First-principles data

transition-state theory on HSE06-D3(BJ)//r2SCAN+rVV10 gives tricarbonyl(trimethylenemethane)ruthenium adsorbed on a full inhibitor layer of benzotriazole (bound by benzotriazole + OH* → C6H4N3* + H2O; 2.1 per nm²), less one molecule per cell, on a-SiO₂ (4.1 OH/nm²) (lateral cell area: 1.45 nm²) (remark: not checked against measurements; one patch of a glass that a learned potential made; the reference layer relaxed to a lower form; the slab has a lower form; with estimated vibrations) a Arrhenius activation energy of molecular desorption (250 °C) of 0.67 eV, a log10 of the rate constant of molecular desorption in s⁻¹ (150 °C) of 9.6, a log10 of the rate constant of molecular desorption in s⁻¹ (250 °C) of 11.1 and a log10 of the rate constant of molecular desorption in s⁻¹ (350 °C) of 12.2.
transition-state theory on rev-vdW-DF2//r2SCAN+rVV10 gives Mo(CO)6 adsorbed on a full inhibitor layer of 1,2,4-triazole (bound by triazole + NH2* → C2H2N3* + NH3; 3.4 per nm²), less one molecule per cell, on a-Si₃N₄ with 4.3 NH₂/nm² and 4.3 NH/nm² (lateral cell area: 1.16 nm²) (remark: not checked against measurements; one patch of a glass that a learned potential made; the slab has a lower form; with estimated vibrations) a Arrhenius activation energy of molecular desorption (250 °C) of 0.50 eV, a log10 of the rate constant of molecular desorption in s⁻¹ (150 °C) of 10.5, a log10 of the rate constant of molecular desorption in s⁻¹ (250 °C) of 11.6 and a log10 of the rate constant of molecular desorption in s⁻¹ (350 °C) of 12.4.